compound	system	functional	remark	typical distance from C to the nearest C [Å]	typical distance from C to the nearest Al [Å]	typical distance from C to the nearest Ni [Å]	typical distance from Al to the nearest Al [Å]	typical distance from Al to the nearest Ni [Å]	typical distance from Ni to the nearest Ni [Å]
amorphous Ni72Al18C10	melt-quenched, begun with parallel moments	DFT (PBEsol)	some light atoms bonded to each other; a learned potential made the glass	3.25	3.02	1.86	2.86	2.35	2.38